Computed values

## low-density a-InGaZnO4 (ρ = 5.24 g/cm³), O atom (bonded to 1 In, 1 Ga and 2 Zn; 3.83 Å from the defect) at interstitial H (charge +1; as a hydroxyl; nearest metals Zn at 2.5 Å, In at 2.7 Å, Zn at 3.0 Å, Zn at 3.1 Å and Ga at 3.4 Å)
r2SCAN meta-GGA results
remark: not checked against measurements; a learned potential made the glass; includes a lasting rearrangement of the glass; without the cell's charged background, about 0.2 eV higher per unit of positive charge; with the core hole its sign may differ
initial-state O 1s core-level binding energy shift relative to the O average in the defect-free film: 0.16 eV
O 1s binding energy shift in the initial-state approximation, relative to the same atom without the defect: 0.04 eV

## monoclinic hafnium(IV) oxide (space group P21/c), Ca_Hf-N_O associate, charge 0, spin 1/2, on the O site with 3 Hf at a mean 2.08 Å, about C1 symmetry, nucleus: O with 4 Hf at 2.15 to 2.27 Å, 3.6 Å from the atom with the most spin
DD-PBE0 on HSE06 geometries results
a_iso(¹⁷O): -2.73 MHz
axial component of the ¹⁷O hyperfine tensor, (A∥ − A_iso)/2: -0.93 MHz
¹⁷O NQCC: -0.84 MHz
∫(ρ↑ − ρ↓) dV over the atom's Voronoi cell: 0.005 electrons

## SiO2 on the basal planes of 4H-SiC, C atom (bonded to 2 H at 1.08 to 1.09 Å and 2 Si at 1.95 to 1.98 Å; bonded to the added H; 0.7 Å into the amorphous SiO2 from the interface at the Si face (0001) of 4H-SiC) at interstitial H (charge 0; spin moment 1 μB; 1.2 Å into the amorphous SiO2 from the interface at the Si face (0001) of 4H-SiC) in a stack
HSE06 hybrid DFT results
remark: one small model of the interface
ground-state C partial charge from intrinsic atomic orbitals: -0.81 e

## O/Cu(111) at a coverage of 4.6 atoms/nm², recoil ejection of CuO from the surface, kick along the outward normal to the group CuO as a whole with ligands that it shared with its neighbours, which has 9 Cu-Cu and 2 O-Cu bonds to the surface and whose Cu lies 1.10 Å below the highest atom, 0.66 nm² cell at 0 K, one trajectory after a recoil of 7.869 eV
r²SCAN molecular dynamics results
potential energy change at 128.42 fs: 5.99 eV
potential energy change at 180.31 fs: 6.36 eV

## amorphous InGaZnO_x (In/Ga/Zn molar ratio 1/2/1), O atom (neighbours Ga at 1.86 Å (which has 4 O), Ga at 1.88 Å (4 O), Zn at 1.90 Å (3 O); 2.85 Å from the defect) at an O vacancy (charge +2; the missing O was bonded to 1 In, 1 Ga and 2 Zn; nearest metals Ga at 2.5 Å, In at 2.6 Å, Zn at 2.6 Å, Zn at 3.4 Å and Ga at 3.5 Å)
LAK ΔSCF on r²SCAN geometries results
remark: not checked against measurements; a learned potential made the glass; without the cell's charged background, about 0.2 eV higher per unit of positive charge
ΔE_B(O 1s) with respect to the pristine-film O average: 1.01 eV

## shorted FeCAP made of (001)-oriented Pca21 Hf0.5Zr0.5O2 and (111)-oriented, titanium-terminated TiN electrodes, 8 cation planes thick, ordered alloy, rock-salt TiN strained to fit the film, abrupt single-domain model, polarization counted from cubic fluorite, polarized from bottom to top, with one added O atom between cation planes 2 and 3 from the bottom, one per 79 Å², neutral cell, planes counted from the interface that the polarization points away from
r²SCAN+rVV10 results
remark: not checked against measurements; the film became distorted at an interface
polar cation–anion offset (out of plane, cation plane no. 2): 0.25 Å
polar cation–anion offset (out of plane, cation plane no. 3): 0.20 Å
polar cation–anion offset (out of plane, cation plane no. 4): 0.21 Å
polar cation–anion offset (out of plane, cation plane no. 5): 0.21 Å
polar cation–anion offset (out of plane, cation plane no. 6): 0.22 Å
polar cation–anion offset (out of plane, cation plane no. 7): 0.14 Å

## amorphous InZnO_x (In/Zn = 1/5), O atom (neighbours Zn at 1.90 Å (which has 3 O), Zn at 1.92 Å (4 O), Zn at 2.01 Å (4 O), Zn at 2.04 Å (4 O); 2.4 Å from the defect) at an O vacancy (charge +2; the missing O was bonded to 4 Zn; nearest metals Zn at 1.9 Å, Zn at 2.3 Å, Zn at 2.3 Å, Zn at 2.6 Å and Zn at 3.1 Å)
r²SCAN with a full core hole results
remark: such values missed their lab check; a learned potential made the glass
change in oxygen K-edge X-ray absorption onset energy from that of the same atom without the defect: 0.21 eV
O K-edge XAS spectral centroid relative to that of the same atom in the absence of the defect: 0.11 eV

## an extra Ni atom in amorphous WO3, charge +3, mean over cells' lowest sites
r2SCAN meta-GGA results
remark: this method missed its lab check; a learned potential made the glass; charge or spin leaves the guest in some cells
nearest-neighbour distance from Ni: 1.85 Å

## bare W(110), O atom (in ClOW; bonded to W, and to W of the surface) of reacted WOCl4 (split into ClOW (on W) and 3 × Cl (on W)), coverage 0.88 per nm²
RPBE ΔSCF on r²SCAN+rVV10 geometries results
remark: not checked against measurements; other products may be lower
ΔBE(O 1s) vs. O bonded to W in WOCl4(g) (adsorbate-free surface work function Φ added): -3.88 eV

## ZrSSe-on-SnSe2 bilayer, AbC AbC stacked, with the ZrSSe layer ordered Se-Zr-S upward, sites lettered from the bottom, anions in capitals, strained to a common lattice
optB86b-vdW results
remark: not checked against measurements; sensitive to the choice of valence shells
interlayer separation measured between the facing planes of atoms: 2.982 Å

## B4 zinc monoxide, In_Zn-Na_Zn associate, in its lowest form at each charge
r2SCAN meta-GGA results
remark: not checked against measurements
relaxation volume ΔV_rel of the 0 charge state: 11.6 Å³
strain derivative of the formation energy in charge state 0 under tensile biaxial strain in the (001) plane: -148 meV/%
strain derivative of the defect formation energy for uniaxial stress along [100] (tensile strain positive), charge state 0, minimum over defect orientations: -40 meV/%
dE_f/dε for uniaxial stress ∥ [100] (ε > 0 in tension, q = 0, max. over orientations): -38 meV/%

## clean h-La2O3(0001) surface, ordered monolayer of the amine C10H6F17N (R-NH2 → RNH2*, R = 1H,1H,2H,2H-perfluorodecyl)
optB88-vdW on rev-vdW-DF2 geometries results
remark: this kind of calculation missed its lab check
molecular areal density of lowest energy per molecule (candidates 2.49, 2.99 and 3.74): 2.99 molecules/nm²

## amorphous Ga2O3, Ga atom (bonded to 4 O at 1.79 to 1.87 Å), defect-free, quenched sample 7
r²SCAN with semicore states results
remark: such values missed their lab check; a learned potential made the glass
⁷¹Ga QCC (C_Q): -20.9 MHz

## hafnium zirconate (space group Pc), N_O defect, on the O site with 2 Hf + 2 Zr neighbours at a mean 2.19 Å, net spin 0 μB at charge +7 and 1 μB at charge +6, in a metastable form at charge +6
HISS results
remark: it has rearranged away from the named sites; one charge is never the lowest (negative U); an unsure charge correction; a lower structure may be missing; such values missed their lab check
structural relaxation energy of the q = +7 state from the atomic positions of the q = +6 state: 1.27 eV
Huang–Rhys factor for lattice relaxation after the charge-state change +6 → +7, evaluated in charge state +7: 31
energy of the effective phonon mode at charge +7, 1D configuration coordinate for the +7/+6 transition: 36 meV
structural relaxation energy of the q = +6 state from the atomic positions of the q = +7 state: 1.12 eV
Huang–Rhys factor for lattice relaxation after the charge-state change +7 → +6, evaluated in charge state +6: 27
energy of the effective phonon mode at charge +6, 1D configuration coordinate for the +7/+6 transition: 35 meV

## one Cs atom on free-standing monolayer 1H-MoSe2 with a vacancy of one Mo and all its six Se neighbours, at the transition state for passing through
r²SCAN+rVV10 results
atom-to-midplane distance of the sheet: 0.75 Å
Cs Bader charge: 0.66 e
Cs magnetic moment (Hirshfeld): 0.04 μB
net spin magnetization: 1 μB
closest Cs–Mo distance: 3.41 Å
closest Cs–Se distance: 3.52 Å

## hydroxylated α-Al2O3(0001) slab with a terminal OH density of 5.1 nm⁻² and a bridging OH density of 5.1 nm⁻², etch step *Al + *OH + HBr(g) → *Al-Br + H2O(g) (HBr turning OH into H2O), 1.37 nm² cell
HSE06-D3(BJ)//r²SCAN+rVV10 results
remark: not checked against measurements; a barrierless path may exist; a better way to the gas may need less; a higher saddle may lie on the way; other bonds change too; the saddle covers only a later part of the step
overall activation barrier including desorption (largest uphill energy difference from any state to a later one): 0.90 eV